Simulation summary

r2SCAN meta-GGA run on Sc2WO6 (space group P42/mnm) finished: band gap's slope at 300 K = -0.33 meV/K, band gap's zero point shift = -516 meV, band gap's shift at 300 K = -558 meV, band gap's change from 0 to 300 K = -42 meV, mean electronic permittivity = 5.10
r2SCAN meta-GGA run on high-pressure clinoenstatite (MgSiO3) (space group C2/c) finished: band gap's slope at 300 K (by vibrations at a fixed lattice) = -0.75 meV/K, band gap's zero point shift (by vibrations at a fixed lattice) = -739 meV, band gap's shift at 300 K (by vibrations at a fixed lattice) = -843 meV
r2SCAN meta-GGA run on kesterite Ag2ZnSnTe4 finished: band gap's slope at 300 K (by vibrations at a fixed lattice) = -0.08 meV/K, band gap's zero point shift (by vibrations at a fixed lattice) = -16 meV, band gap's shift at 300 K (by vibrations at a fixed lattice) = -31 meV
r2SCAN meta-GGA run on tetragonal BaO2 (space group I4/mmm) finished: band gap's slope at 300 K = -0.08 meV/K, band gap's zero point shift = -359 meV, band gap's shift at 300 K = -343 meV, band gap's change from 0 to 300 K = 16 meV, mean electronic permittivity = 3.40
r2SCAN meta-GGA run on hexagonal Li2O2 finished: band gap's slope at 300 K (by vibrations at a fixed lattice) = -0.84 meV/K, band gap's zero point shift (by vibrations at a fixed lattice) = -1059 meV, band gap's shift at 300 K (by vibrations at a fixed lattice) = -1149 meV
r2SCAN meta-GGA run on magnesium molybdenum oxide (Mg3MoO6) (space group R3) finished: band gap's slope at 300 K (by thermal expansion) = -0.07 meV/K, band gap's zero point shift (by thermal expansion) = -15 meV, band gap's shift at 300 K (by thermal expansion) = -28 meV
r2SCAN meta-GGA run on Cd3ZnS4 (space group P-43m) finished: band gap's slope at 300 K = -0.40 meV/K, band gap's zero point shift = -103 meV, band gap's shift at 300 K = -181 meV, band gap's change from 0 to 300 K = -78 meV, mean electronic permittivity = 5.50
r2SCAN meta-GGA run on bismuth ruthenium sulfide (BiRuS) (space group P21/c) finished: band gap's slope at 300 K (by thermal expansion) = -0.05 meV/K, band gap's zero point shift (by thermal expansion) = -8 meV, band gap's shift at 300 K (by thermal expansion) = -18 meV
r2SCAN meta-GGA run on rhombohedral YOF finished: band gap's slope at 300 K (by thermal expansion) = -0.06 meV/K, band gap's zero point shift (by thermal expansion) = -15 meV, band gap's shift at 300 K (by thermal expansion) = -24 meV
r2SCAN meta-GGA run on beta-Ge3N4 (space group P63/m) finished: band gap's slope at 300 K (by thermal expansion) = -0.06 meV/K, band gap's zero point shift (by thermal expansion) = -78 meV, band gap's shift at 300 K (by thermal expansion) = -84 meV
r2SCAN meta-GGA run on Ga8SbAs7 (space group F-43m) finished: band gap's slope at 300 K (by vibrations at a fixed lattice) = -0.23 meV/K, band gap's zero point shift (by vibrations at a fixed lattice) = -30 meV, band gap's shift at 300 K (by vibrations at a fixed lattice) = -81 meV
r2SCAN meta-GGA run on ordered Ge0.5Si0.5O2 (space group I-4) finished: band gap's slope at 300 K (by thermal expansion) = -0.04 meV/K, band gap's zero point shift (by thermal expansion) = -18 meV, band gap's shift at 300 K (by thermal expansion) = -22 meV
r2SCAN meta-GGA run on rutile MgF2 (space group P42/mnm) finished: band gap's slope at 300 K (by thermal expansion) = -0.23 meV/K, band gap's zero point shift (by thermal expansion) = -83 meV, band gap's shift at 300 K (by thermal expansion) = -116 meV
r2SCAN meta-GGA run on magnesium indium fluoride (MgInF5) (space group C2/c) finished: band gap's slope at 300 K (by thermal expansion) = -0.08 meV/K, band gap's zero point shift (by thermal expansion) = -52 meV, band gap's shift at 300 K (by thermal expansion) = -53 meV
r2SCAN meta-GGA run on skutterudite IrSb3 finished: band gap's slope at 300 K = -0.26 meV/K, band gap's zero point shift = -34 meV, band gap's shift at 300 K = -90 meV, band gap's change from 0 to 300 K = -56 meV, mean electronic permittivity = 19.50
r2SCAN meta-GGA run on luzonite-type InGa3P4 (space group P-43m) finished: band gap's slope at 300 K (by thermal expansion) = -0.06 meV/K, band gap's zero point shift (by thermal expansion) = -19 meV, band gap's shift at 300 K (by thermal expansion) = -26 meV
r2SCAN meta-GGA run on SrSi6N8 (space group Imm2) finished: band gap's slope at 300 K (by thermal expansion) = -0.03 meV/K, band gap's zero point shift (by thermal expansion) = -3 meV, band gap's shift at 300 K (by thermal expansion) = -11 meV
r2SCAN meta-GGA run on IrSbTe (space group P213) finished: band gap's slope at 300 K = -0.27 meV/K, band gap's zero point shift = -38 meV, band gap's shift at 300 K = -96 meV, band gap's change from 0 to 300 K = -58 meV, mean electronic permittivity = 17.80
r2SCAN meta-GGA run on Hg3BeS4 (space group I-42m) finished: band gap's slope at 300 K = 0.11 meV/K, band gap's zero point shift = -80 meV, band gap's shift at 300 K = -22 meV, band gap's change from 0 to 300 K = 58 meV, mean electronic permittivity = 7.90
r2SCAN meta-GGA run on NaHg2O2I (space group P6222) finished: band gap's slope at 300 K = -0.71 meV/K, band gap's zero point shift = -166 meV, band gap's shift at 300 K = -326 meV, band gap's change from 0 to 300 K = -160 meV, mean electronic permittivity = 4.90
r2SCAN meta-GGA run on ordered Mg0.5Cd0.5Te (space group P3m1) finished: band gap's slope at 300 K (by thermal expansion) = -0.06 meV/K, band gap's zero point shift (by thermal expansion) = -14 meV, band gap's shift at 300 K (by thermal expansion) = -23 meV
r2SCAN meta-GGA run on ordered GaAs0.25P0.75 (space group P-43m) finished: band gap's slope at 300 K (by thermal expansion) = 0.02 meV/K, band gap's zero point shift (by thermal expansion) = 7 meV, band gap's shift at 300 K (by thermal expansion) = 10 meV
r2SCAN meta-GGA run on α-SnS (space group Pnma) finished: band gap's slope at 300 K (by vibrations at a fixed lattice) = -0.34 meV/K, band gap's zero point shift (by vibrations at a fixed lattice) = -64 meV, band gap's shift at 300 K (by vibrations at a fixed lattice) = -138 meV
r2SCAN meta-GGA run on CdAlAsSe (space group R3m) finished: band gap's slope at 300 K = -0.48 meV/K, band gap's zero point shift = -85 meV, band gap's shift at 300 K = -186 meV, band gap's change from 0 to 300 K = -101 meV, mean electronic permittivity = 7.40
r2SCAN meta-GGA run on Ba2GeSe4 (space group P21/m) finished: band gap's slope at 300 K (by thermal expansion) = 0.16 meV/K, band gap's zero point shift (by thermal expansion) = -3 meV, band gap's shift at 300 K (by thermal expansion) = 6 meV
r2SCAN meta-GGA run on zinc-blende GeSi (space group F-43m) finished: band gap's slope at 300 K (by thermal expansion) = 0.02 meV/K, band gap's zero point shift (by thermal expansion) = 7 meV, band gap's shift at 300 K (by thermal expansion) = 9 meV